Simulation summary

| Compound | Symmetry | Method | Remark | Formation energy per atom [eV/atom] |
|---|---|---|---|---|
| Co3Pt2Ni3 | R-3m | HSE06 | doubtful: the cell isn't fully relaxed | -0.2 |
| Sr2AuPd3Ga4 | P-4m2 | mBEEF | doubtful: it includes the strain energy of another functional's geometry | -0.8 |